Computed values

Calculations on Ag on Al's site in α-Al2O3 (R-3c) (charge +1, spin 1/2, about C1 symmetry, nucleus: O with 3 Al at 1.86 to 1.99 Å and 1 Ag at 1.96 Å, 1.96 Å from the atom with the most spin) with PBEsol on HSE06 geometries yield an isotropic ¹⁷O hyperfine coupling a of -8.92 MHz, an axial ¹⁷O hyperfine coupling b (A∥ = a + 2b) of -4.97 MHz, a quadrupole coupling eQVzz/h of ¹⁷O of -7.14 MHz and a net spin on the atom (in its Voronoi cell) of 0.026 electrons.

With PBEsol on HSE06 geometries, we obtain for Ag on Si's site in α-quartz SiO2 (P3221) (charge +1, spin 1, about C1 symmetry, nucleus: O with 1 Si at 1.63 Å and 1 Ag at 1.89 Å, 2.88 Å from the atom with the most spin) (remark: a lower, rearranged state exists; may be spin-contaminated) an isotropic ¹⁷O hyperfine coupling a of -4.73 MHz, an axial ¹⁷O hyperfine coupling b (A∥ = a + 2b) of 7.72 MHz, a quadrupole coupling eQVzz/h of ¹⁷O of -6.30 MHz and a net spin on the atom (in its Voronoi cell) of 0.125 electrons.

Calculations on Ge on Zr's site next to a vacancy of O in monoclinic ZrO2 (P21/c) (charge +1, spin 1/2, on the O site with 3 Zr at a mean 2.09 Å, about C1 symmetry, nucleus: O with 1 Ge at 1.87 Å and 3 Zr at 2.19 to 2.34 Å, 1.87 Å from the atom with the most spin) with HSE06 hybrid DFT (remark: this charge is never the stable one) yield an isotropic ¹⁷O hyperfine coupling a of -11.9 MHz, an axial ¹⁷O hyperfine coupling b (A∥ = a + 2b) of -4.22 MHz, a quadrupole coupling eQVzz/h of ¹⁷O of -4.08 MHz, a field-gradient asymmetry η of 0.23, a net spin on the atom (in its Voronoi cell) of 0.024 electrons and a net s spin on the atom (in its PAW sphere) of 0.001 electrons.

With r2SCAN on HSE06 geometries, we obtain for C on O's site next to Sn on Hf's site in monoclinic HfO2 (P21/c) (charge +1, spin 1/2, on the O site with 3 Hf at a mean 2.08 Å, about C1 symmetry, nucleus: O with 3 Hf at 2.10 to 2.16 Å, 2.72 Å from the atom with the most spin) (remark: this charge is never the stable one; in a test radical the isotropic part was over 25% off the all-electron value) an isotropic ¹⁷O hyperfine coupling a of -14.4 MHz and an axial ¹⁷O hyperfine coupling b (A∥ = a + 2b) of -5.78 MHz.

Calculations on Bi substituting for Y in C-type yttrium sesquioxide (charge -3, spin 1/2, on the Y site with 6 O at a mean 2.28 Å, about C1 symmetry, nucleus: O with 4 Y at 2.23 to 2.33 Å, 3.49 Å from the atom with the most spin) with HSE06 hybrid DFT (remark: this charge is never the stable one) yield an isotropic ¹⁷O hyperfine coupling a of -13.2 MHz, an axial ¹⁷O hyperfine coupling b (A∥ = a + 2b) of -3.15 MHz, a quadrupole coupling eQVzz/h of ¹⁷O of -1.19 MHz, a field-gradient asymmetry η of 0.41, a net spin on the atom (in its Voronoi cell) of 0.037 electrons and a net s spin on the atom (in its PAW sphere) of 0.002 electrons.

Calculations on Cu substituting for Ge in tetragonal germanium(IV) oxide (charge -2, spin 1/2, about C2h symmetry, nucleus: O with 2 Ge at 1.80 to 1.81 Å and 1 Cu at 2.00 Å, 2.0 Å from the atom with the most spin, mean of 2 alike) with r2SCAN on HSE06 geometries (remark: in a test radical the isotropic part was over 25% off the all-electron value) yield an isotropic ¹⁷O hyperfine coupling a of -35.7 MHz and an axial ¹⁷O hyperfine coupling b (A∥ = a + 2b) of -8.03 MHz.

With DD-PBE0 on HSE06 geometries, we obtain for F substituting for O next to Al substituting for Ti in rutile (titanium(IV) oxide) (charge -1, spin 1/2, about C1 symmetry, nucleus: O with 3 Ti at 1.88 to 2.03 Å, 2.03 Å from the atom with the most spin, mean of 2 alike) an isotropic ¹⁷O hyperfine coupling a of 5.25 MHz, an axial ¹⁷O hyperfine coupling b (A∥ = a + 2b) of -2.39 MHz, a quadrupole coupling eQVzz/h of ¹⁷O of 1.22 MHz and a net spin on the atom (in its Voronoi cell) of 0.013 electrons.

Calculations on an O vacancy next to Zn substituting for Ga in β-gallium sesquioxide (C2/m) (charge 0, spin 1/2, on the O site with 3 Ga at a mean 1.91 Å and the Ga site with 6 O at a mean 2.00 Å, about C1 symmetry, nucleus: O with 3 Ga at 1.88 to 2.03 Å and 1 Zn at 2.16 Å, 4.27 Å from the atom with the most spin) with PBEsol on HSE06 geometries (remark: this charge is never the stable one) yield an isotropic ¹⁷O hyperfine coupling a of -23.8 MHz, an axial ¹⁷O hyperfine coupling b (A∥ = a + 2b) of -1.53 MHz, a quadrupole coupling eQVzz/h of ¹⁷O of -3.11 MHz and a net spin on the atom (in its Voronoi cell) of 0.013 electrons.

Calculations on La on Zr's site next to W on Hf's site in HfZrO4 (Pc) (polar orthorhombic phase, Hf and Zr in alternate (001) planes, charge 0, spin 1/2, about C1 symmetry, nucleus: O with 1 W at 1.94 Å, 1 Zr at 2.24 Å and 1 Hf at 2.25 Å, 1.94 Å from the atom with the most spin) with HSE06 hybrid DFT yield an isotropic ¹⁷O hyperfine coupling a of 0.15 MHz, an axial ¹⁷O hyperfine coupling b (A∥ = a + 2b) of -9.19 MHz, a quadrupole coupling eQVzz/h of ¹⁷O of 3.90 MHz, a field-gradient asymmetry η of 0.46, a net spin on the atom (in its Voronoi cell) of 0.060 electrons and a net p spin on the atom (in its PAW sphere) of 0.026 electrons.

Calculations on N substituting for O next to Mg substituting for In in bixbyite diindium trioxide (charge +1, spin 1/2, on the In site with 6 O at a mean 2.19 Å, about C1 symmetry, nucleus: O with 1 N at 1.37 Å and 1 Mg at 2.12 Å, 1.37 Å from the atom with the most spin) with DD-PBE0 on HSE06 geometries yield an isotropic ¹⁷O hyperfine coupling a of -24.0 MHz, an axial ¹⁷O hyperfine coupling b (A∥ = a + 2b) of -42.0 MHz, a quadrupole coupling eQVzz/h of ¹⁷O of -11.3 MHz and a net spin on the atom (in its Voronoi cell) of 0.234 electrons.

With HSE06 hybrid DFT, we obtain for Ti on Mg's site next to a vacancy of O in MgO (Fm-3m) (charge +1, spin 1/2, about C2v symmetry, nucleus: O with 1 Ti at 2.10 Å and 5 Mg at 2.11 to 2.13 Å, 2.1 Å from the atom with the most spin, mean of 2 alike) an isotropic ¹⁷O hyperfine coupling a of -1.71 MHz, an axial ¹⁷O hyperfine coupling b (A∥ = a + 2b) of -5.40 MHz, a quadrupole coupling eQVzz/h of ¹⁷O of 0.79 MHz, a field-gradient asymmetry η of 0.81, a net spin on the atom (in its Voronoi cell) of 0.037 electrons and a net p spin on the atom (in its PAW sphere) of 0.016 electrons.

Calculations on Sc substituting for Ti next to Na substituting for Sr in tetragonal strontium titanium trioxide (charge -1, spin 1/2, about C1 symmetry, nucleus: O with 2 Ti at 1.92 to 2.01 Å and 2 Sr at 2.65 to 2.71 Å, 2.7 Å from the atom with the most spin) with HSE06 hybrid DFT (remark: this charge is never the stable one; some of the distortion may be the host's own) yield an isotropic ¹⁷O hyperfine coupling a of -5.71 MHz, an axial ¹⁷O hyperfine coupling b (A∥ = a + 2b) of -6.70 MHz, a quadrupole coupling eQVzz/h of ¹⁷O of -1.45 MHz, a field-gradient asymmetry η of 0.62, a net spin on the atom (in its Voronoi cell) of 0.037 electrons and a net s spin on the atom (in its PAW sphere) of 0.001 electrons.

Calculations on Hg substituting for Sn in tetragonal rutile tin(IV) oxide (charge -1, spin 1/2, about C2h symmetry, nucleus: O with 2 Sn at 2.03 Å and 1 Hg at 2.18 Å, 2.18 Å from the atom with the most spin, mean of 2 alike) with r2SCAN on HSE06 geometries (remark: in a test radical the isotropic part was over 25% off the all-electron value) yield an isotropic ¹⁷O hyperfine coupling a of -58.0 MHz and an axial ¹⁷O hyperfine coupling b (A∥ = a + 2b) of -27.3 MHz.

With r2SCAN on HSE06 geometries, we obtain for an O vacancy next to La substituting for Zr in zircon-type ZrSiO4 (charge 0, spin 1/2, about Cs symmetry, nucleus: O with 1 Si at 1.61 Å and 2 Zr at 2.15 to 2.31 Å, 1.61 Å from the atom with the most spin, mean of 2 alike) (remark: this charge is never the stable one; in a test radical the isotropic part was over 25% off the all-electron value) an isotropic ¹⁷O hyperfine coupling a of -34.7 MHz and an axial ¹⁷O hyperfine coupling b (A∥ = a + 2b) of -10.2 MHz.